| Crystal | Symmetry | System | Theory | Remark | Result |
|---|---|---|---|---|---|
| elemental silicon | Fd-3m | Mg_Si at the 90° Shockley partial, Burgers vector 1/6⟨112⟩, line along ⟨110⟩, glide plane (111), core structure: glide set, with the double-period reconstruction, one defect per 15.4 Å of line | r2SCAN | not checked against measurements | ε(0/-1) − E_VBM,bulk at the core 0.48 eV; charge transition level ε(+1/0) in the bulk, relative to the VBM 0.08 eV; charge transition level ε(0/-1) in the bulk, relative to the VBM 0.28 eV; charge transition level ε(-1/-2) in the bulk, relative to the VBM 0.60 eV |
| carborundum | P6_3mc | B_C at the C core of the basal-plane 90° Shockley partial dislocation, 4H polytype, Burgers vector 1/3⟨1-100⟩, line along ⟨11-20⟩, glide plane (0001), core structure: glide set, with the double-period reconstruction, one defect per 12.3 Å of line | r2SCAN | not checked against measurements | ε(+1/0) − E_VBM,bulk at the core 0.62 eV; ε(0/-1) − E_VBM,bulk at the core 1.02 eV; charge transition level ε(0/-1) in the bulk, relative to the VBM 0.35 eV |
| gallium mononitride | P6_3mc | interstitial Mg at the threading mixed (a+c) dislocation, Burgers vector 1/3⟨11-23⟩, line along [0001], glide plane (1-100), lowest core structure found, one defect per 10.4 Å of line | r2SCAN | not checked against measurements | ε(+2/0) − E_VBM,bulk at the core 0.91 eV |
| germanium | Fd-3m | Cl on an interstitial site at the Shockley partial with a 90° angle between Burgers vector and dislocation line, Burgers vector 1/6⟨112⟩, line along ⟨110⟩, glide plane (111), core structure: glide set, with the double-period reconstruction, one defect per 16.1 Å of line | r2SCAN | not checked against measurements | ε(+1/-1) − E_VBM,bulk at the core 0.18 eV |
| gallium monoarsenide | F-43m | As substituting for Ga at the core of the As-core 90° Shockley partial, Burgers vector 1/6⟨112⟩, line along ⟨110⟩, glide plane (111), core structure: glide set, with the double-period reconstruction, one defect per 16.0 Å of line | HSE06 on r²SCAN geometries | not checked against measurements; includes the potential of a charged line, which depends on the cell | ε(0/-2) − E_VBM,bulk at the core 0.62 eV |
| aluminium nitride | P6_3mc | substitutional Si on the Al site at a pure-edge threading dislocation (b = a), Burgers vector 1/3⟨11-20⟩, line along [0001], glide plane (1-100), core structure: 4 ring, one defect per 10.0 Å of line | r2SCAN | not checked against measurements | ε(+1/0) − E_VBM,bulk at the core 2.74 eV; ε(0/-1) − E_VBM,bulk at the core 3.06 eV |